Compound, Symmetry, System, Theory, Remark, Result, measured
C15 HfZn₂, #227, "neutral hafnium-site vacancy (VHf), 24-atom host supercell", DFT-r2SCAN, doubtful, "near-Fermi-level density of states (DOS, window half-width ≈ 0.4 eV) 0.654 states/eV per atom", -
B3 TiC(110) surface, -, 5.0 Å thick layer, LAK, doubtful: it includes the strain energy of another functional's geometry, specific surface energy 2.12 J m⁻², TiC (Fm-3m): mean surface energy = 1.19 J/m² (face)
ordered Hf₀.₅Zr₀.₂₅Ti₀.₂₅NBr, #42, "sheet, 1L", rev-vdW-DF2, -, hole effective mass mh* harmonically averaged over directions 0.389 m₀, -
ordered Hf₀.₅Zr₀.₅O₂, #115, "neutral zirconium-site vacancy (VZr), 24-atom host supercell", DFT-PBE, -, net magnetic moment of the simulation cell (spin only) 4 Bohr magnetons; maximum spin magnetic moment on a single atom 0.574 Bohr magnetons, -
2H-WSe2, P63/mmc, "As substituting for Se, under +4.5% of biaxial strain in the (0001) plane, 1 in 16", MACE-MPA-0+D3(BJ) (machine-learned potential), -, substitution energy 1.02 eV, -
Zn₃O₂S(100) surface, #44, 6.9 Å thick layer, PBE+D3(BJ), -, ionization potential (IP) 6.04 eV, -
SiS2, -, "(110) film, about 14 Å thick, with Se for the outermost S", DFT-HSE06, -, ionization potential (IP) 7.03 eV, -
In₃Sn, #139, -, DFT-PBE, -, resistivity–mean free path product in the basal plane 8.862 10⁻¹⁶ Ω m²; product of resistivity and electron mean free path along the c direction 7.687 10⁻¹⁶ Ω m², -
YScAl₂O₆, #44, -, optB86b-vdW, -, CBM effective mass 1.42 m₀, -
tetragonal ZrO₂(100) surface, -, 14.3 Å thick layer, DFT-r2SCAN, "doubtful: the cells may differ in a second way, such as a distortion that only some of them made, so their differences needn't come from the stated change", E_vac − E_CBM 2.02 eV, ZrO2 (phase not stated): electron affinity = 2.07 eV
Ag₂CuSn(100) surface, #31, 4.6 Å thick layer, DFT-PBEsol, -, E_vac − EF 4.45 eV, -
ordered Hg₀.₅Cd₀.₅S₀.₅Te₀.₅(112̄0) surface, #156, 6.5 Å thick layer, DFT-PBEsol, -, E_vac − E_CBM 4.00 eV, -
Ni₃AuIn₂(100) surface, #107, 3.9 Å thick layer, DFT-r2SCAN, -, "near-Fermi-level density of states (DOS, window half-width ≈ 0.2 eV) 0.917 states/eV per atom", -
Bi₂OS₂, #129, "sheet, 1L", PBE+D3(BJ), -, CBM effective mass 0.14 m₀, -
α-AuSe, -, "sheet, 1L", PBE+D3(BJ), -, mean distance to the closest neighbouring atom 2.478 angstrom; out-of-plane distance between the outermost atoms 4.920 angstrom; unit-cell parameter a 3.796 angstrom; lattice constant b 11.94 angstrom, -
TiTaSi4, F222, "As substituting for Si (14-fold site), 1 in 24", DFT-PBE, doubtful: it includes the strain energy of another functional's geometry, substitution energy 0.51 eV, -